monoclinic LaNbO4 by r2SCAN => density 5.86 g/cm³, cohesive energy 7.03 eV/atom [measured: density 5.906 g/cm³ (monoclinic, powder, X-ray density, XRD unit cell)]
Br6Cs2MnV in No. 225 by r2SCAN+U+rVV10 => density 4.63 g/cm³, energy above competing phases 47 meV/atom
Ag3AuI4 in No. 215 by r2SCAN+rVV10 => density 6.25 g/cm³, energy above competing phases 74 meV/atom, cohesive energy 2.53 eV/atom
Cu3TiZr2 in No. 166 by r2SCAN => density 7.27 g/cm³, energy above competing phases 81 meV/atom, cohesive energy 4.70 eV/atom, states at Fermi level 0.78 per eV per atom
AsBa4NTe in No. 107 by r2SCAN+rVV10 => density 5.29 g/cm³, energy above competing phases 21 meV/atom, cohesive energy 4.10 eV/atom
BaNi2P2 in No. 139 by PBEsol => density 5.96 g/cm³, states at Fermi level 0.70 per eV per atom
Pd5GaAs in P4/mmm by r2SCAN => density 10.42 g/cm³, energy above competing phases -17 meV/atom, cohesive energy 4.25 eV/atom, states at Fermi level 0.12 per eV per atom
As4Ca3Y5 in No. 164, without spin polarization by r2SCAN => density 3.82 g/cm³, cohesive energy 4.35 eV/atom, states at Fermi level 0.583 per eV per atom
Ba2PdTe in No. 166 by r2SCAN+rVV10 => density 5.50 g/cm³, energy above competing phases 131 meV/atom, cohesive energy 4.06 eV/atom
Na2Tl in No. 164 by r2SCAN => density 4.92 g/cm³, energy above competing phases 34 meV/atom, cohesive energy 1.52 eV/atom, states at Fermi level 0.50 per eV per atom
SiTeTi in No. 129 by rev-vdW-DF2 => density 5.70 g/cm³, energy above competing phases 3 meV/atom, states at Fermi level 0.30 per eV per atom
RbAu(IO3)4 in C2 by r2SCAN => density 5.34 g/cm³, cohesive energy 2.86 eV/atom
LiAlTiO4 in P4122 by r2SCAN => density 3.55 g/cm³, energy above competing phases 34 meV/atom, cohesive energy 6.13 eV/atom
AlAs2Li2Na in No. 122 by r2SCAN+rVV10 => density 3.02 g/cm³, energy above competing phases 40 meV/atom, cohesive energy 3.09 eV/atom
C2Cl2N2S2Ti in No. 2 by r2SCAN+D4 => density 1.98 g/cm³, energy above competing phases 197 meV/atom
Li2CdO2 in P-4m2 by r2SCAN+D4 => density 4.79 g/cm³, energy above competing phases 66 meV/atom
Bi7SrTe2 in No. 166 by r2SCAN => density 8.50 g/cm³, energy above competing phases 144 meV/atom, cohesive energy 2.54 eV/atom, states at Fermi level 0.60 per eV per atom
Cu4MgSc in No. 216 by PBE => density 6.06 g/cm³, energy above competing phases -31 meV/atom, cohesive energy 3.52 eV/atom, states at Fermi level 0.49 per eV per atom
AgGaSiSe4 in Pc by r2SCAN => density 4.90 g/cm³, energy above competing phases 14 meV/atom, cohesive energy 3.45 eV/atom [measured: AgGaSiSe4 (orthorhombic): density 5.003 g/cm³ (180 K, calculated from X-ray cell)]
LaSnZn in No. 194 by r2SCAN+rVV10 => density 6.90 g/cm³, energy above competing phases -87 meV/atom, cohesive energy 3.91 eV/atom, states at Fermi level 0.15 per eV per atom
C4Nb4SnW in No. 187 by r2SCAN => density 9.38 g/cm³, energy above competing phases 109 meV/atom, cohesive energy 7.17 eV/atom, states at Fermi level 0.32 per eV per atom
Ba2Ga3Al in Cm by r2SCAN => density 5.43 g/cm³, energy above competing phases 39 meV/atom, cohesive energy 3.18 eV/atom, states at Fermi level 0.13 per eV per atom
AsCa3Sb in No. 148 by r2SCAN+rVV10 => density 3.12 g/cm³, energy above competing phases 80 meV/atom, cohesive energy 3.72 eV/atom
BaHfP2 in No. 166 by HSE06 => density 6.41 g/cm³
Li2PPt in No. 194 by r2SCAN => density 6.91 g/cm³, energy above competing phases 15 meV/atom, cohesive energy 3.85 eV/atom, states at Fermi level 0.33 per eV per atom
In3Se4V in No. 217 by PBE => density 5.09 g/cm³, energy above competing phases 95 meV/atom, cohesive energy 3.32 eV/atom
BrOTm in No. 129 by vdW-DF-cx => density 7.57 g/cm³, energy above competing phases -97 meV/atom
AuBa6InN2 in No. 11 by r2SCAN => density 5.60 g/cm³, energy above competing phases 16 meV/atom, cohesive energy 3.38 eV/atom, states at Fermi level 0.57 per eV per atom
SSiZr in No. 166 by r2SCAN => density 4.00 g/cm³, energy above competing phases 223 meV/atom, cohesive energy 5.57 eV/atom, states at Fermi level 0.36 per eV per atom [measured: SSiZr (tetragonal, P4/nmm): density 4.91 g/cm³ (directly measured density)]
AlClSe in No. 14 by r2SCAN+rVV10 => density 3.03 g/cm³, energy above competing phases 3 meV/atom, cohesive energy 3.96 eV/atom [measured: AlClSe (monoclinic, P21/m): density 2.43 g/cm³]
CsTaSeF4 in P4/m by r2SCAN+rVV10 => density 5.26 g/cm³, cohesive energy 5.09 eV/atom
F8Hg2Zr in No. 121 by r2SCAN => density 6.85 g/cm³, energy above competing phases 30 meV/atom, cohesive energy 3.94 eV/atom